{"compound": "CuHg2AlSe4", "space_group": "I-42m", "method": "PET-OMAD-S (machine-learned potential)", "enthalpy of formation [eV/atom]": -0.39}
{"compound": "KBa2AgBr6", "space_group": "R3", "method": "mBEEF", "remark": "doubtful: it includes the strain energy of another functional's geometry", "enthalpy of formation [eV/atom]": -2.03}
{"compound": "VNi", "space_group": "Cmmm", "method": "DFT-r2SCAN", "enthalpy of formation [eV/atom]": -0.10}
{"compound": "WTaGeSi3", "space_group": "Amm2", "method": "r²SCAN+SOC", "enthalpy of formation [eV/atom]": -0.23}